{"formula": "Sc3Co2Ge3", "sg": "Cmcm, #63", "xc": "r2SCAN+rVV10", "mean ε2 of the transitions between bands from 800 to 2500 nm": 28.9, "mean absorption of a small sphere in water from 700 to 1350 nm [μm² per μm³]": 4.7, "mean absorption of a small sphere in water from 400 to 700 nm [μm² per μm³]": 14.4}
{"formula": "LaMnPN", "sg": "P4/nmm, #129", "xc": "r²SCAN", "mean ε2 of the transitions between bands from 800 to 2500 nm": 11.4, "mean absorption of a small sphere in water from 700 to 1350 nm [μm² per μm³]": 8.2, "mean absorption of a small sphere in water from 400 to 700 nm [μm² per μm³]": 15.8}
{"formula": "ZrMo7", "sg": "P4/mmm, #123", "xc": "r²SCAN", "mean ε2 of the transitions between bands from 800 to 2500 nm": 42.5, "mean absorption of a small sphere in water from 700 to 1350 nm [μm² per μm³]": 3.6, "mean absorption of a small sphere in water from 400 to 700 nm [μm² per μm³]": 9.8}
{"formula": "MnCuSb2", "sg": "P-3m1", "xc": "r²SCAN", "mean ε2 of the transitions between bands from 800 to 2500 nm": 45.3, "mean absorption of a small sphere in water from 700 to 1350 nm [μm² per μm³]": 3.8, "mean absorption of a small sphere in water from 400 to 700 nm [μm² per μm³]": 16.5}
{"formula": "DyNi6Si4", "sg": "P-6m2, #187", "xc": "r²SCAN", "mean ε2 of the transitions between bands from 800 to 2500 nm": 32.6, "mean absorption of a small sphere in water from 700 to 1350 nm [μm² per μm³]": 7.1, "mean absorption of a small sphere in water from 400 to 700 nm [μm² per μm³]": 16.6}
{"formula": "PrSbTe", "sg": "P4/nmm, #129", "xc": "r²SCAN", "mean ε2 of the transitions between bands from 800 to 2500 nm": 10.2, "mean absorption of a small sphere in water from 700 to 1350 nm [μm² per μm³]": 8.3, "mean absorption of a small sphere in water from 400 to 700 nm [μm² per μm³]": 14.3}
{"formula": "Co9Ge4B2", "sg": "I-42m, #121", "xc": "r²SCAN", "mean ε2 of the transitions between bands from 800 to 2500 nm": 33.7, "mean absorption of a small sphere in water from 700 to 1350 nm [μm² per μm³]": 4.776, "mean absorption of a small sphere in water from 400 to 700 nm [μm² per μm³]": 15.9}
{"formula": "TaW7", "sg": "P4/mmm, #123", "xc": "r²SCAN", "mean ε2 of the transitions between bands from 800 to 2500 nm": 27.5, "mean absorption of a small sphere in water from 700 to 1350 nm [μm² per μm³]": 4.6, "mean absorption of a small sphere in water from 400 to 700 nm [μm² per μm³]": 11.3}
{"formula": "ZrNb3N4", "sg": "Pm-3m", "xc": "r²SCAN", "mean ε2 of the transitions between bands from 800 to 2500 nm": 18.0, "mean absorption of a small sphere in water from 700 to 1350 nm [μm² per μm³]": 0.74, "mean absorption of a small sphere in water from 400 to 700 nm [μm² per μm³]": 30.5}
{"formula": "V2BC", "sg": "Cmcm, #63", "xc": "r²SCAN", "mean ε2 of the transitions between bands from 800 to 2500 nm": 31.6, "mean absorption of a small sphere in water from 700 to 1350 nm [μm² per μm³]": 4.5, "mean absorption of a small sphere in water from 400 to 700 nm [μm² per μm³]": 14.0}
{"formula": "Sc2PtGe", "sg": "Fm-3m, #225", "xc": "r²SCAN", "mean ε2 of the transitions between bands from 800 to 2500 nm": 23.9, "mean absorption of a small sphere in water from 700 to 1350 nm [μm² per μm³]": 9.3, "mean absorption of a small sphere in water from 400 to 700 nm [μm² per μm³]": 15.4}
{"formula": "L10-ordered MnGa", "xc": "r2SCAN+rVV10", "mean ε2 of the transitions between bands from 800 to 2500 nm": 35.8, "mean absorption of a small sphere in water from 700 to 1350 nm [μm² per μm³]": 5.1, "mean absorption of a small sphere in water from 400 to 700 nm [μm² per μm³]": 13.1}
{"formula": "Ni20Zn3B6", "sg": "Fm-3m, #225", "xc": "r²SCAN", "mean ε2 of the transitions between bands from 800 to 2500 nm": 63.3, "mean absorption of a small sphere in water from 700 to 1350 nm [μm² per μm³]": 4.1, "mean absorption of a small sphere in water from 400 to 700 nm [μm² per μm³]": 19.7}
{"formula": "PrGeSi", "sg": "Imma, #74", "xc": "r²SCAN", "mean ε2 of the transitions between bands from 800 to 2500 nm": 43.3, "mean absorption of a small sphere in water from 700 to 1350 nm [μm² per μm³]": 4.3, "mean absorption of a small sphere in water from 400 to 700 nm [μm² per μm³]": 15.8}
{"formula": "Ho5Pt2Bi", "sg": "I4/mcm, #140", "xc": "r2SCAN+rVV10", "mean ε2 of the transitions between bands from 800 to 2500 nm": 35.4, "mean absorption of a small sphere in water from 700 to 1350 nm [μm² per μm³]": 6.02, "mean absorption of a small sphere in water from 400 to 700 nm [μm² per μm³]": 19.6}
{"formula": "La3Ni2Ga3", "sg": "C2/m, #12", "xc": "r²SCAN", "mean ε2 of the transitions between bands from 800 to 2500 nm": 41.9, "mean absorption of a small sphere in water from 700 to 1350 nm [μm² per μm³]": 4.8, "mean absorption of a small sphere in water from 400 to 700 nm [μm² per μm³]": 16.2}
{"formula": "Sr7Bi3O2", "sg": "I4/mmm, #139", "xc": "r²SCAN", "mean ε2 of the transitions between bands from 800 to 2500 nm": 6.7, "mean absorption of a small sphere in water from 700 to 1350 nm [μm² per μm³]": 9.28, "mean absorption of a small sphere in water from 400 to 700 nm [μm² per μm³]": 5.2}
{"formula": "Ca2ZnGa3", "sg": "Cm, #8", "xc": "r²SCAN", "mean ε2 of the transitions between bands from 800 to 2500 nm": 21.5, "mean absorption of a small sphere in water from 700 to 1350 nm [μm² per μm³]": 4.9, "mean absorption of a small sphere in water from 400 to 700 nm [μm² per μm³]": 11.2}
{"formula": "Zr23S32", "sg": "P1, #1", "xc": "r²SCAN", "mean ε2 of the transitions between bands from 800 to 2500 nm": 27.6, "mean absorption of a small sphere in water from 700 to 1350 nm [μm² per μm³]": 7.8, "mean absorption of a small sphere in water from 400 to 700 nm [μm² per μm³]": 25.1}
{"formula": "Sc4SiS2", "sg": "Cmcm", "xc": "r²SCAN", "mean ε2 of the transitions between bands from 800 to 2500 nm": 25.5, "mean absorption of a small sphere in water from 700 to 1350 nm [μm² per μm³]": 9.3, "mean absorption of a small sphere in water from 400 to 700 nm [μm² per μm³]": 18.7}
{"formula": "Zr4AlC3", "sg": "P63/mmc, #194", "xc": "r²SCAN", "mean ε2 of the transitions between bands from 800 to 2500 nm": 24.1, "mean absorption of a small sphere in water from 700 to 1350 nm [μm² per μm³]": 5.9, "mean absorption of a small sphere in water from 400 to 700 nm [μm² per μm³]": 14.3}
{"formula": "Ti5Sn3O", "sg": "P63/mcm, #193", "xc": "r²SCAN", "mean ε2 of the transitions between bands from 800 to 2500 nm": 29.5, "mean absorption of a small sphere in water from 700 to 1350 nm [μm² per μm³]": 5.4, "mean absorption of a small sphere in water from 400 to 700 nm [μm² per μm³]": 15.2}
{"formula": "Zr3O", "sg": "R32, #155", "xc": "r²SCAN", "mean ε2 of the transitions between bands from 800 to 2500 nm": 34.7, "mean absorption of a small sphere in water from 700 to 1350 nm [μm² per μm³]": 4.6, "mean absorption of a small sphere in water from 400 to 700 nm [μm² per μm³]": 13.3}
{"formula": "BaPdGe2", "sg": "Pmmn, #59", "xc": "r²SCAN", "mean ε2 of the transitions between bands from 800 to 2500 nm": 12.3, "mean absorption of a small sphere in water from 700 to 1350 nm [μm² per μm³]": 7.3, "mean absorption of a small sphere in water from 400 to 700 nm [μm² per μm³]": 15.4}